1. alpha-cristobalite SiO<sub>2</sub> (101) surface carrying 4.9 × 10¹⁴ single silanols/cm², band of the antisymmetric C-H stretch of CH3 bonded to N (the higher in wavenumber of 2 such; 2 modes per cell) at the reacting site before the step O-Hf(C5H5)(NMe2)(OH)* + H2O → O-Hf(C5H5)(OH)2* + HNMe2 (earlier: HfCp(NMe2)3 binds at O-H and loses NMe2 as HNMe2, then H2O replaces the grafted group's NMe2 with OH, releasing HNMe2), 1.6 nm² supercell: r2SCAN+rVV10 average length of the bonds undergoing the stretching vibration 1.093 Å, interatomic force constant along the bond axis, from the Cartesian Hessian 29.8 eV/Å²